Simulation summary

formula  space group  system  theory  remark  result
Sb₂Sc₅N₇  I4̄m2  -  MACE-MPA-0 (machine-learned potential)  doubtful: it relaxed to a cell whose proportions differ from the given one's by over 8%; without LO-TO splitting  highest phonon wavenumber at q = 0 (without LO–TO splitting) 555 cm^-1
Ga₃Al₂As₂Sb₃  Imm2  +3.6% shear strain between [001] and [010]  WC  -  calculated minimum vertical band gap 0.314 eV
cubic perovskite CsCdF₃  -  +1% uniaxial strain along [110]  DFT-PBEsol  without LO-TO splitting  highest phonon wavenumber at q = 0 (without LO–TO splitting) 385 cm^-1
In₄SeS₃  P3m1  -  PET-OMAD-S+D3(BJ) (machine-learned potential)  -  G_VRH 18.31 GPa; Young's modulus (Voigt–Reuss–Hill average) 47.40 GPa; elastic stiffness coefficient c11 76.35 GPa; elastic stiffness coefficient c12 30.63 GPa; elastic stiffness coefficient c13 19.73 GPa; elastic stiffness coefficient c33 58.36 GPa